First-principles data

NaNbO2 (P-6m2) was studied in HSE, where its calculated band-gap energy equals 2.16 eV.
CaZrPb2O6 (F-43m) was studied in GGA-PBEsol, where its average volume per atom equals 14.4 Å³/atom.
Within r2SCAN+D3(BJ), CuBiSeTe (R-3m) is found to have an E_f of -0.20 eV atom⁻¹.
Within PBEsol+SOC, Ti5Au7 (C2/m) is found to have a magnetic moment per atom of 0.09 μB/atom.
HgIn4P4Se (R3m) (using the HgIn4P4S cell parameters) was studied in HSE, where its calculated band-gap energy equals 1.17 eV.
Within r²SCAN, FeRhNi4 (Amm2) (+1% isotropic strain within the (001) plane) is found to have a density of states N(E) averaged over approximately EF ± 0.2 eV of 0.763 states/eV per atom, a spin polarisation near the Fermi level of -68.83 % and a largest local spin magnetic moment μ_spin of 3.117 μB.
Within r²SCAN, In6PSb5 (Pmmm) is found to have a volumetric mass density of 7.091 g/cc, an average nearest-neighbour interatomic distance of 3.142 angstrom, a lattice parameter a of 3.594 angstrom, a unit-cell edge length b of 7.847 angstrom, a c-axis length of 11.03 angstrom and a mean bond length between the P site and its 10 nearest neighbours of 3.075 angstrom.
CuGe (Immm) (using the CuSi cell parameters) was studied in optB88-vdW, where its density of states N(E) averaged over approximately EF ± 0.2 eV equals 0.283 states/eV per atom and its average Fermi velocity equals 8.526 10⁵ m/s.
ordered Cd0.5Mg0.5Se (P3m1) was studied in HSE06@PBE, where its calculated band-gap energy equals 2.09 eV.
Al4NAs3 (Amm2) was studied in r²SCAN, where its density of states N(E) averaged over approximately EF ± 0.2 eV equals 0.078 states/eV per atom.
Hf4InGaN2 (P-6m2) was studied in PET-OMat-S (machine-learned potential), where its average volume per atom equals 16.3 Å³/atom.
Within PBEsol+DMFT, NbPb2S5Se (P3m1) is found to have a largest persistent d-electron local moment in the paramagnet of 0.298 μB, an instantaneous d-shell moment (maximum over sites) of 1.711 μB and a mass enhancement factor of 1.202.